Simulation summary

[PBEsol ΔSCF on r2SCAN+rVV10 geometries] AlN(10-10) with one NH2 adsorbed at each top-layer Al site and one H at each top-layer N site, C atom (in C2H5Al; bonded to 3 H and C) of the adsorbed product of the step N-H* + N-AlEt2* → (N)2AlEt* + C2H6 (earlier: AlEt3 monomer binds at N-H and loses Et as C2H6), coverage 1.08 per nm² (remark: its lab check passed, but had no case like this; the product may have lower forms): C 1s BE (vs. E_vac of the adsorbate-free surface, one-point calibration to experiment) = 289.05 eV
[ωB97M-V/C-PCM//B3LYP-D4] H3PO4-assisted hydrolysis of the Si–O bond in the silicon oxynitride cluster model Si(NH2)2(OH)-OSiH3 in aqueous solution, 3 further explicit waters, etchant at 1 mol/L, associative path (remark: this method missed its lab check): Gibbs free energy of the reactant complex relative to the separated reactants at 25 °C = -1.7 kJ mol⁻¹, G(first intermediate, adduct) − G(separated reactants) at 25 °C = -26.8 kJ mol⁻¹, relative Gibbs energy of TS2 (hydrogen transfer, 25 °C, separated reactants as zero) = 1.0 kJ mol⁻¹, relative Gibbs energy of the adduct INT2 (25 °C, separated reactants as zero) = -53.0 kJ mol⁻¹, Gibbs free energy of TS3 (Si-O bond formation) relative to the separated reactants at 25 °C = -18.4 kJ mol⁻¹, G_rel of the 3rd intermediate (adduct, T = 25 °C, zero at isolated reactants) = -41.2 kJ mol⁻¹
[ωB97M-V/SMD//B3LYP-D4] Ga–O bond cleavage in the gallium silicate cluster model [Ga(OH)3–OSi(OH)3]⁻ by aqueous HF, 3 further explicit waters, etchant at 1 mol/L, a path on which the metal first binds the new group (remark: this method missed its lab check; the change with temperature is unreliable; the metal has fewer neighbors than in many solids, so may react far more easily than its film; the metal may hold too few waters; ωB97M-V's barriers on metals are below measured ones; forms with a further bridge, which can be much lower, were left out): largest free energy barrier at 80 °C measured from the reactants or any preceding minimum = 58.7 kJ mol⁻¹, log10(k_Eyring/s⁻¹) per bond at 80 °C with 1 mol/L etchant = 4.2
[DFT-r2SCAN] amorphous In-Zn oxide (In:Zn = 1:5), Zn atom (neighbours O at 1.87, 1.92 and 2.00 Å; nearest metal In at 2.81 Å; 2.88 Å from the defect) at an O vacancy holding one H (charge 0; as H on metal; the missing O was bonded to 2 In and 1 Zn; nearest metals In at 2.3 Å, Zn at 2.5 Å, Zn at 2.6 Å, In at 2.7 Å and In at 2.8 Å) (remark: not checked against measurements; a learned potential made the glass; the structure isn't a minimum in HSE06; the isotropic part lacks core polarization; this form is never the stable one in HSE06): ⁶⁷Zn isotropic hf coupling = 135 MHz, principal ⁶⁷Zn hyperfine coupling constant of smallest magnitude = 121 MHz, zinc-67 principal hyperfine parameter A of intermediate magnitude = 127 MHz, ⁶⁷Zn HFC tensor principal value of greatest magnitude = 156 MHz
[rev-vdW-DF2] W3 cluster adsorbed on clean GaAs(110), lowest form found, including any reaction with the surface (remark: the same calculation in r2SCAN+rVV10 missed its lab check; it reacts with the surface, and a lower structure may well be missing): average adatom–adatom binding energy per atom of the cluster, isolated-adatom reference (positive = attractive) = 1.65 eV, ΔE per atom relative to bulk metal = 2.42 eV, per-atom atomisation energy of the adsorbed cluster into gas-phase atoms, leaving the clean slab = 6.31 eV
[DFT-PBEsol] bare (0001)-oriented Ru, band of the C-H stretch of CH3 bonded to N (the 4th highest in wavenumber of 5 such; 2 modes per cell) at the reacting site after the step Hf(NMe2)4 → Hf(NMe2)3* + NMe2*, 1.0 nm² cell (remark: the product may have lower forms): mean bond distance of the stretching bonds = 1.127 angstrom
[a collision-limit estimate on ωB97M(2)//PBE0-D3(BJ) with Lindemann falloff] gas-phase reaction ZnCl2 → ZnCl + Cl (remark: not checked against measurements): log10(k_max / s⁻¹) at 300 °C in 100 Pa N2, with k_max an upper bound on the rate constant = -27.4
[DFT-r2SCAN] 4H-SiC (P63mc), interstitial C next to interstitial C, 4H polytype, charge +2, Cs symmetry, local vibrational mode: the highest of 4, shared by the defect's C and C: harmonic wavenumber = 1834 cm^-1, harmonic vibrational frequency with carbon-13 substituted for both of the defect's carbon-12 atoms = 1770 cm^-1, harmonic wavenumber for ¹²C → ¹³C substitution at a site 1.36 Å from the C atom of the defect = 1828 cm^-1
[ωB97X-D3(BJ)] bimolecular gas-phase addition step H2 + RuO4 → RuO2(OH)2: molar reaction entropy ΔrS at T = 298 K and p = 1 bar = -90.8 J/(mol K), ΔZPVE from reactants to products = 31.2 kJ mol⁻¹
[HSE06 on r2SCAN geometries] amorphous InGaZnO4 of low density (5.24 g/cm³), Ga atom (bonded to 4 O; 3.92 Å from the defect) at an O vacancy (charge 0; the missing O was bonded to 1 In, 1 Ga and 1 Zn; nearest metals Zn at 1.6 Å, Ga at 1.8 Å, In at 2.5 Å, Zn at 2.6 Å and In at 3.1 Å) (remark: such values missed their lab check; a learned potential made the glass): ⁷¹Ga C_Q = -11.7 MHz
[HSE06 + transition-state theory with a kT/h prefactor] Ge dangling bond with three Ge back-bonds in the near-interface region of Ge(001) covered by HfO2, 0.7 Å into the Ge from interface 2, the lower (001) face of Ge against HfO2, total charge 0, reaction: Ge• + H2 → Ge-H + H (remark: one path at one site in one model; the released atom ends up bonded, not free; an end point may not be fully relaxed; may include a change elsewhere in the stack; more than one step, with one saddle converged; not checked against measurements): log10 of the backward rate constant in s⁻¹, including ZPE correction, at 125 °C = 6.8, log10 of the backward rate constant in s⁻¹, including ZPE correction, at 400 °C = 9.5
[ωB97X-D3(BJ)] gaseous CH3N(CH3)Si(CH3)2SiF2CH3: electric dipole moment = 2.87 D
[HSE06 (partly with r2SCAN force constants) + T-matrix and Boltzmann transport] AlAs, Be_Al, charge -1, no free-carrier scattering, 1e20 defects/cm³ (remark: the same calculation in r2SCAN missed its lab check on dopants that give free carriers; the defect's scattering is probably a little low): phonon thermal conductivity degradation (T = 300 K) = 24 %, increase in inverse thermal conductivity at 300 K = 3.2 m K/kW
[ωB97M-V//ωB97X-D3(BJ)] gas-phase ion-pair formation e⁻ + Ga(iPr)3 → Ga(iPr)2⁺ + iPr⁻ + e⁻ (remark: not checked against measurements): thermochemical threshold Eth(0 K) = 8.71 eV
[DFT-r2SCAN] oxygen vacancy in amorphous In–Ga–Zn–O (In:Ga:Zn = 1:3:6), 154-atom sample no. 1 (remark: a learned potential made the glass; not checked against measurements): mean energy over all O sites relative to the most stable form found, charge +2, each only locally relaxed = 1.66 eV, standard deviation of the energy over all O sites at charge +2, each only locally relaxed = 0.61 eV
[rev-vdW-DF2//r2SCAN+rVV10] a-SiO2 (4.1 OH/nm²), NH3 adsorbed on a full inhibitor layer of bis(dimethylamino)dimethylsilane (bound by SiMe2(NMe2)2 + H* → SiC4H12N* + C2H7N; 2.1 per nm²), 1.45 nm² cell (remark: r2SCAN+rVV10 missed its lab check on layers' densities and losses; one patch of a glass that a learned potential made; the slab has a lower form): molecular ΔE_ads (negative for binding) = -0.31 eV
[RPBE//rev-vdW-DF2] BN(C(CH3)(NCH3))(CH3)* → Me-amd* + B* on Rh(111), Me-amd: N,N'-dimethylacetamidinate (remark: not checked against measurements): surface reaction energy ΔE, each adsorbate in its own cell = 1.22 eV
[transition-state theory on rev-vdW-DF2//r2SCAN+rVV10] amorphous TiO2 with 4.1 OH per nm², reaction O-[C3H9Si]* + Ru(EtCp)2 → O-Ru(EtCp)* + [C3H9Si]EtCp (Ru(EtCp)2 = bis(ethylcyclopentadienyl)ruthenium) at a full inhibitor layer of (dimethylamino)trimethylsilane (bound by SiMe3(NMe2) + H* → SiC3H9* + C2H7N; 3.4 per nm²), less one molecule per cell,, 1.46 nm² cell, gas at 10 Pa (remark: not checked against measurements; one patch of a glass that a learned potential made; with estimated vibrations): log10(r_net / s⁻¹) per site at 150 °C, competing reactions neglected = -41.3, log10(r_net / s⁻¹) per site at 250 °C, competing reactions neglected = -33.7, log10(r_net / s⁻¹) per site at 350 °C, competing reactions neglected = -28.6
[r2SCAN+rVV10] otherwise bare Si(001)-(2×1), reaction SiCl3* → SiCl2* + Cl* (decomposition of an adsorbed fragment; the group's Cl moves to a surface Si atom that is two bonds from its site, and its Si atom bonds to a surface Si atom that is two bonds from its site) at the two atoms of one dimer (Si-SiCl3 and Si-Cl), 2.36 nm² cell (remark: a state with two lone dangling bonds may have a lower, spin-polarized form): ΔZPE of reaction = 0.01 eV
[ωB97X-D3(BJ)] gas-phase formation of InHF2 and SiH3SiH2F from InF3 and Si2H6 via ligand exchange: bond length r(In–F) (reactant 1, reacting bond) = 1.92 angstrom, Mayer bond order of the reacting In-F bond in the first reactant = 0.91, net charge on the In atom in reactant 1 by Hirshfeld partitioning = 0.99 e, r(Si-H) for the reacting bond of reactant 2 = 1.49 angstrom, Mayer bond order in reactant 2 of the Si–H bond involved in the reaction = 0.95, Hirshfeld charge q(Si) at the reaction centre of the second reactant = 0.2 e
[HSE06 at r2SCAN's lattice] ZnO, O_i, charge 0, C1 but nearly Cs symmetry: oxygen–oxygen bond distance in the defect centre = 1.433 angstrom
[harmonic transition-state theory on RPBE//rev-vdW-DF2] the reaction Al(CH3)BrCl* → Al(CH3)Br* + Cl* on Al-terminated Al3Ti(110): 200 °C forward rate constant, log10(k/s⁻¹) = 10.6, 300 °C forward rate constant, log10(k/s⁻¹) = 11.0, 400 °C forward rate constant, log10(k/s⁻¹) = 11.3, log10 of the site-normalized backward rate constant in s⁻¹ at unit coverages, 300 °C = 11.9, log10 of the reaction probability per gas-surface collision at 300 °C = 0.0
[DFT-HSE06] wurtzite Al0.67Sc0.33N with Zn on 2.08% of the cation sites and Si on 2.08% of the cation sites, stress-free, one quasi-random Al30Sc16SiZnN48 cell (remark: not checked against measurements): lattice parameter a = 3.261 angstrom, c lattice parameter = 5.003 angstrom
[HSE06 at r2SCAN's lattice] GaN, (H_i–Va_N) defect complex, charge +2, C3v symmetry, local vibrational mode: the highest of 2, 2-fold degenerate (remark: the H fills the vacancy; may lie within the host's longitudinal optical band): harmonic vibrational frequency (72-site supercell, single k-point) = 794 cm^-1
[scalar-relativistic MP2] isolated system of one neutral neon atom and one neutral cobalt atom, lowest electronic state found, classical scattering by the repulsive part of the potential, by centre-of-mass energy (remark: not checked against measurements; less sure, as one determinant describes the pair poorly): transport cross section at 100 eV = 2.52 Å², transport cross section at 300 eV = 1.40 Å², transport cross section at 1000 eV = 0.668 Å², transport cross section at 3000 eV = 0.308 Å²
[ωB97X-D3(BJ)] gaseous BiOCl, name: chlorooxobismuth: stockholder (Hirshfeld) charge on Bi = 0.68 e, stockholder (Hirshfeld) charge on O = -0.44 e, stockholder (Hirshfeld) charge on Cl = -0.24 e
[optB88-vdW//rev-vdW-DF2] CH3N(C)CH2CNC* on Co(0001) (remark: the same calculation in rev-vdW-DF2 missed its lab check): formation energy taking CH4(g), NH3(g) and H2(g) as reference states = 6.72 eV
[r2SCAN+rVV10] hydroxylated (-111) surface of monoclinic HfO2 with 2.3 terminal and 2.3 bridging OH groups per nm², N atom (bonded to 3 C, and to Hf of the surface) of intact adsorbed NEt3, coverage 0.76 per nm²: shortest N-C bond distance = 1.49 angstrom, max. N-C bond distance = 1.50 angstrom, r(N_ads–Hf_surf) = 2.62 angstrom, height above the topmost non-hydrogen atom of the adsorbate-free surface = 1.1 angstrom
[DFT-r2SCAN] one Cl atom replacing one O atom in amorphous In-Ga-Zn oxide (In:Ga:Zn atomic ratio 2:1:1), at an O site originally bonded to Zn at 1.94 Å, In at 2.12 Å, In at 2.14 Å, In at 2.19 Å, Fermi level at the conduction band minimum, against ½Cl2 and ½O2 (remark: a learned potential made the glass; not checked against measurements; one site in one model; includes a lasting rearrangement of the glass): formation energy at charge +1 = 1.67 eV
[B3LYP-D4/C-PCM] fourth transition state in the aqueous cleavage of the Si-N bond of Si(NH2)F2-N(SiH3)2 (a cluster model of silicon nitride) by HF, 3 further explicit waters, etchant at 1 mol/L, associative path; at this point: Si-N breaks: Si–N distance to the leaving group = 2.613 angstrom, magnitude of the imaginary vibrational frequency = 73 cm^-1
[CCSD(T)//ωB97X-D3(BJ)] the gas-phase dissociative ionization e⁻ + CF3Br → CF3 + Br⁺ + 2 e⁻: thermochemical threshold Eth(0 K) = 14.63 eV
[DFT-HSE06] interstitial O atom in the vicinity of the a-Al2O3/a-InGa3Zn2O8 interface, 1.6 Å into the amorphous InGa3Zn2O8 from interface 2, bonded to 1 O at charge +2, bonded to 2 Ga + 1 Zn at charge -2 (remark: one site in one model; this method missed its lab check): a_iso (17O, atom with the most spin, q = -1) = -49.0 MHz